DFT results

We ran r2SCAN on La2CoPt3Ge4 (space group P-4m2) (spins alternating (110) planes) (remark: doubtful: it includes the strain energy of another functional's geometry) and found that its ΔE vs. the FM-initialized calculation is -26.85 meV per Co atom.
When Hf2CoIn (space group P4/mmm) (no spin) is calculated with r2SCAN-L (remark: doubtful: it includes the strain energy of another functional's geometry), the ΔE vs. the FM-initialized calculation is 304.3 meV per Co atom.
When CoSeS (space group Pmn21) (no spin) is calculated with optB86b-vdW (remark: doubtful: it includes the strain energy of another functional's geometry), the ΔE vs. the FM-initialized calculation is 0.24 meV per Co atom.
When Sc3HfCo4 (space group Pmmm) (spins alternating (010) planes) is calculated with PBEsol, the ΔE vs. the FM-initialized calculation is 8.74 meV per Co atom.
We ran HSE06 on WCo3 (space group Pm-3n) (spins alternating (111) planes) (remark: doubtful: it includes the strain energy of another functional's geometry) and found that its ΔE vs. the FM-initialized calculation is 56.16 meV per Co atom.
When Co4Pd3 (space group C2/m) (no spin) is calculated with PBEsol (remark: doubtful), the ΔE vs. the FM-initialized calculation is 322.7 meV per Co atom.
We ran r2SCAN-L on Co7Al2 (space group P-3m1) (no spin) (remark: doubtful: it includes the strain energy of another functional's geometry) and found that its ΔE vs. the FM-initialized calculation is 335.7 meV per Co atom.
We ran r2SCAN on CoPt7 (space group Fm-3m) (no spin) (remark: doubtful) and found that its ΔE vs. the FM-initialized calculation is 1357 meV per Co atom.
When dicobalt boride (space group I4/mcm) (spins alternating (001) planes) is calculated with LDA (remark: doubtful: it includes the strain energy of another functional's geometry), the ΔE vs. the FM-initialized calculation is 30.37 meV per Co atom.
We ran WC on Co5Ga (space group Cmmm) (no spin) (remark: doubtful: it includes the strain energy of another functional's geometry) and found that its ΔE vs. the FM-initialized calculation is 82.88 meV per Co atom.
When BaCoC2O6 (space group R-3m) (spins alternating (0001) planes) is calculated with r2SCAN+rVV10 (remark: doubtful: it includes the strain energy of another functional's geometry), the ΔE vs. the FM-initialized calculation is 0.56 meV per Co atom.
When CoAu3In3Sn (space group Pmm2) (no spin) is calculated with LDA (remark: doubtful: it includes the strain energy of another functional's geometry), the ΔE vs. the FM-initialized calculation is 4.21 meV per Co atom.
When cobalt metagermanate (space group R32) (spins alternating (10-10) planes) is calculated with BEEF-vdW (remark: doubtful: it includes the strain energy of another functional's geometry), the ΔE vs. the FM-initialized calculation is -1.26 meV per Co atom.
We ran PBEsol on Co3Pd (space group P-6m2) (no spin) (remark: doubtful) and found that its ΔE vs. the FM-initialized calculation is 341.2 meV per Co atom.
When CoGaB2O6 (space group R-3) (no spin) is calculated with LDA+U (remark: doubtful: it includes the strain energy of another functional's geometry), the ΔE vs. the FM-initialized calculation is -888.3 meV per Co atom.
When CoPt2 (space group I41/amd) (spins alternating (110) planes) is calculated with optPBE-vdW (remark: doubtful: it includes the strain energy of another functional's geometry), the ΔE vs. the FM-initialized calculation is 182.2 meV per Co atom.
When Co3Zn2B2 (space group Cmmm) (no spin) is calculated with r2SCAN (remark: doubtful: it includes the strain energy of another functional's geometry), the ΔE vs. the FM-initialized calculation is 129.1 meV per Co atom.
We ran OFR2 on WCo2Pt (space group I-4m2) (no spin) (remark: doubtful: it includes the strain energy of another functional's geometry) and found that its ΔE vs. the FM-initialized calculation is 67.15 meV per Co atom.
We ran optB88-vdW on Co4Ag3Al (space group Cm) (no spin) (remark: doubtful: it includes the strain energy of another functional's geometry) and found that its ΔE vs. the FM-initialized calculation is 136.6 meV per Co atom.
We ran MS-B86bl on Ta3NbCo8Ga4 (space group Pm-3m) (spins alternating (001) planes) (remark: doubtful: it includes the strain energy of another functional's geometry) and found that its ΔE vs. the FM-initialized calculation is 204.0 meV per Co atom.
When CdCoF5 (space group Immm) (no spin) is calculated with SCAN (remark: doubtful: it includes the strain energy of another functional's geometry), the ΔE vs. the FM-initialized calculation is -207.6 meV per Co atom.
We ran r2SCAN on CsCl-type cobalt monosilicide (spins alternating (001) planes) (remark: doubtful: it includes the strain energy of another functional's geometry) and found that its ΔE vs. the FM-initialized calculation is 101.1 meV per Co atom.
We ran r2SCAN on CoPd4 (space group I4/m) (spins alternating (001) planes) (remark: doubtful: it includes the strain energy of another functional's geometry) and found that its ΔE vs. the FM-initialized calculation is 338.5 meV per Co atom.
We ran AM05 on PbCoS2 (space group P4/nmm) (spins alternating (100) planes) (remark: doubtful: it includes the strain energy of another functional's geometry) and found that its ΔE vs. the FM-initialized calculation is -0.20 meV per Co atom.
When LaCoGe (space group P4/nmm) (spins alternating (100) planes) is calculated with HSE06 (remark: doubtful: it includes the strain energy of another functional's geometry), the ΔE vs. the FM-initialized calculation is -80.61 meV per Co atom.
When tricobalt nitride (space group P6322) (spins alternating (0001) planes) is calculated with WC (remark: doubtful: it includes the strain energy of another functional's geometry), the ΔE vs. the FM-initialized calculation is 33.63 meV per Co atom.
When ScHfCoZn (space group P4mm) (spins alternating (001) planes) is calculated with r2SCAN (remark: doubtful: it includes the strain energy of another functional's geometry), the ΔE vs. the FM-initialized calculation is -8.75 meV per Co atom.
When CoAg4Al3 (space group R3m) (spins alternating (0001) planes) is calculated with N12 (remark: doubtful: it includes the strain energy of another functional's geometry), the ΔE vs. the FM-initialized calculation is 11.54 meV per Co atom.